1. tetragonal Sr2Mg4Zn3Ga (P-4m2): r2SCAN electrons per atom (filled shells, Zn 3d) 10, band centre from the Fermi level (filled shells, Zn 3d) -7.35 eV, electrons per atom (filled shells, Ga 4s) 1.7, band centre from the Fermi level (filled shells, Ga 4s) -5.99 eV, electrons per atom (filled shells, Ga 4p) 3.6, band centre from the Fermi level (filled shells, Ga 4p) -1.81 eV
2. monoclinic Sr2CaSn8 (C2/m): r2SCAN volume 31 Å³ per atom
3. NiPdAgIn (F-43m): r2SCAN energy of formation -0.2 eV per atom
4. orthorhombic Sr4Ag3Zn (Pmm2): r2SCAN resistivity times mean free path along worst axis 32.0 ×10⁻¹⁶ Ω m²
5. orthorhombic La3Ag (Imm2): r2SCAN mean Bader basin volume (La) 31.9 Å³, mean Bader basin volume (Ag) 32.5 Å³
6. orthorhombic ReGa5 (Cmce): r2SCAN field gradient Vzz (Re) -5.85 ×10²¹ V/m², field gradient's asymmetry (Re) 0.69, quadrupole coupling size (Re) 274 MHz, highest NQR line (Re) 76.4 MHz
7. tetragonal Ru2MoGa (P4/mmm): r2SCAN volume 14 Å³ per atom
8. monoclinic Sc6As3PS2 (C2/m): r2SCAN mean Bader basin volume (Sc) 10.8 Å³, mean Bader basin volume (As) 28.9 Å³, mean Bader basin volume (P) 27.7 Å³, mean Bader basin volume (S) 26.0 Å³
9. tetragonal BaWO4 (I41/amd): r2SCAN distance to the next valence band 0.00 eV
10. monoclinic BaP (C2/m): r2SCAN+rVV10 elastic constant (C44) 11.3 GPa, elastic constant (C55) 28.4 GPa, elastic constant (C66) 14.6 GPa, elastic constant (C15) 13.9 GPa, elastic constant (C25) -6.3 GPa, elastic constant (C35) 2.8 GPa
11. hexagonal YVGe3 (P63/mmc): r2SCAN shear modulus 56.2 GPa, Young's modulus 141 GPa, Poisson ratio 0.26, density 6.42 g/cm³, hydrostatic bulk modulus 96.1 GPa, universal anisotropy index 0.16
12. Co2HfIn (P4/mmm): r2SCAN interband ε2 (3 eV) 15, interband ε2 (5 eV) 13
13. orthorhombic ZrVB3 (Cmcm): r2SCAN absorption of a small sphere in water (400 to 700 nm) 13 μm²/μm³, absorption of a small sphere in water (700 to 1350 nm) 4.8 μm²/μm³
14. triclinic TlZrPS5 (P-1): r2SCAN+rVV10 elastic constant (C24) 0.0 GPa, elastic constant (C25) -0.6 GPa, elastic constant (C26) -1.0 GPa, elastic constant (C34) 3.8 GPa, elastic constant (C35) 2.6 GPa, elastic constant (C36) -2.6 GPa
15. tetragonal Rb2PbZnO4 (I-4): r2SCAN shifted to the HSE06 gap computed onset above band gap 0.03 eV, onset of direct absorption at 10 per μm 2.98 eV, direct absorption at 589 nm 0.00 per μm, efficiency of an ideal solar cell 0.5 μm thick by direct absorption 15.8 %
16. triclinic La5CoRe3O16 (P-1): r2SCAN+U shifted to the HSE06 gap refractive index at long wavelengths 2.41, electronic permittivity 5.81, refractive index at 589 nm 2.65, birefringence at long wavelengths 0.256, birefringence at 589 nm 0.896, onset of direct absorption at 1 per μm 1.58 eV
17. triclinic Sb2F13 (P-1): r2SCAN+rVV10 shear modulus 6.5 GPa, Young's modulus 16.9 GPa, Poisson ratio 0.30, density 3.94 g/cm³, hydrostatic bulk modulus 13.8 GPa, universal anisotropy index 4.4
18. orthorhombic Hf6WZn5 (Cmmm): r2SCAN nearest neighbours (Hf–Zn) 2.80 Å, nearest neighbours (Hf–W) 2.83 Å
19. hexagonal SrAuGe (P-6m2): r2SCAN colour CIELAB (L*) 76, colour CIELAB (a*) -4, colour CIELAB (b*) -2, colour CIELAB (C*) 4
20. trigonal RbNaHfBr6 (P-31c): r2SCAN+rVV10 computed band gap 3.9 eV
21. tetragonal LaNbSn (P4/nmm): r2SCAN resistivity times mean free path along worst axis 81.3 ×10⁻¹⁶ Ω m², spin polarisation of current 25 %
22. rhombohedral ScZrPSe (R3m): r2SCAN interband ε2 (0.5 eV) 74, interband ε2 (0.75 eV) 43, interband ε2 (1 eV) 29, interband ε2 (1.25 eV) 21, interband ε2 (1.5 eV) 16, interband ε2 (2 eV) 9.0
23. hexagonal Zr6RuAs2 (P-62m): r2SCAN elastic constant (C11) 213 GPa, elastic constant (C12) 91.6 GPa, elastic constant (C13) 92.5 GPa, elastic constant (C33) 195 GPa, elastic constant (C44) 78.2 GPa
24. monoclinic Mn(PO4)F (P21/c): r2SCAN+U magnetisation 0.44 T